| Formula | Symmetry | System | Theory | Remark | Result |
|---|---|---|---|---|---|
| Ge2PtSe2Te2 | - | gallium at the germanium position in a sheet, 1/10 substitution | r²SCAN | doubtful | cell spin magnetic moment 0.496 Bohr magnetons; largest local magnetic moment (spin contribution) 0.049 Bohr magnetons |
| ScGa2AlN4 | #65 | iron at the gallium position, 1/8 substitution | AM05 | doubtful: the moment doesn't fit the electron count, so bands are partly filled on this k-mesh | cell spin magnetic moment 4.517 Bohr magnetons; largest local magnetic moment (spin contribution) 3.535 Bohr magnetons |
| CaTlSbCl6 | #149 | neutral chlorine vacancy, 27-atom supercell | PBEsol | - | cell spin magnetic moment 0.999 Bohr magnetons; largest local magnetic moment (spin contribution) 0.319 Bohr magnetons |
| Cs2NaBiCl6 (caesium sodium bismuth chloride) | #225 | neutral chlorine vacancy, 30-atom supercell | r²SCAN+D4 | - | cell spin magnetic moment 1 Bohr magnetons; largest local magnetic moment (spin contribution) 0.348 Bohr magnetons |
| CrAu8 | #139 | palladium at the gold position (next to 10 Au and 2 Cr), 1/24 substitution | r²SCAN+rVV10 | doubtful | cell spin magnetic moment 13.73 Bohr magnetons |
| CuSiO3 | Pmma | Ti substituting for Si, 25% Ti | r²SCAN+D3(BJ) | not the ground state | cell spin magnetic moment 4 Bohr magnetons; largest local magnetic moment (spin contribution) 0.712 Bohr magnetons |
| rutile-type nickel difluoride | - | antimony at the nickel position, 1/8 substitution | r²SCAN+rVV10 | doubtful: the moment doesn't fit the electron count, so bands are partly filled on this k-mesh | cell spin magnetic moment 2.084 Bohr magnetons; largest local magnetic moment (spin contribution) 1.709 Bohr magnetons |
| HgZn3Se3Te | #156 | bismuth at the tellurium position, 1/4 substitution | HSE06 | doubtful | cell spin magnetic moment 0.005 Bohr magnetons; largest local magnetic moment (spin contribution) 0.003 Bohr magnetons |